Simulation summary

surface reaction Ir(CH2CHCH2)(CO)3(ads) + O(ads) → Ir(CO)3(ads) + CH2CH(CH2)O(ads) on Ir(111) / rev-vdW-DF2 (remark: the saddle is only one stage's, and another may be higher; the barrier may be far too high, as the path may not begin at the reactant's lowest pose; DFT didn't follow the whole path) / Ir-C distance in the transition state (breaking bond) 2.47 Å / C-O distance in the transition state (forming bond) 2.18 Å / magnitude of the transition state's imaginary frequency (rigid slab) 424 cm-1 / net Bader charge on the adsorbate in the transition state -0.92 e / zero-point correction to the forward barrier -0.12 eV
the reaction Ir(CH3)(CO)3* + H* → Ir(CO)3* + CH4* on Al/Ir-terminated IrAl(110) / rev-vdW-DF2 / Ir-C distance in the transition state (breaking bond) 2.32 Å / C-H distance in the transition state (forming bond) 1.57 Å / magnitude of the transition state's imaginary frequency (rigid slab) 848 cm-1 / net Bader charge on the adsorbate in the transition state -1.09 e / zero-point correction to the forward barrier -0.01 eV